Task: estimate the rSCAN result for Rb2Mg8YLuSb8 in C2/m, #12 (remark: doubtful: it includes the strain energy of another functional's geometry).
Answer: E_mix (ref. RbMg4LuSb4 and RbMg4YSb4, both P2/m) 0.301 meV atom⁻¹